Crystal	System	Functional	Remark	Result
gaseous SiH(NEt2)	name: (diethylamido)hydridosilicon	binary-encounter-Bethe (BEB) theory on Hartree-Fock orbitals with an ωB97M-V threshold	not checked against measurements	Maxwellian EII rate coefficient at kT_e = 2 eV 7e-16 m³/s; Maxwellian EII rate coefficient at kT_e = 3 eV 4.5e-15 m³/s; Maxwellian EII rate coefficient at kT_e = 5 eV 2.5e-14 m³/s; Maxwellian EII rate coefficient at kT_e = 10 eV 1.2e-13 m³/s
zero-bias MIM junction of FE Hf0.5Zr0.5O2(001) (Pca2_1) with Ru(0001) on both sides	d = 8 cation planes, ordered cation sublattice, hcp Ru strained to be commensurate with the film, one domain, abrupt junctions, P referred to the cubic fluorite parent phase	LDA on r2SCAN+rVV10 geometries	not checked against measurements; the electrode is strained by up to 5.9%	normal component of the electric field within the film (negative if directed against the polarisation) 1.0 MV/cm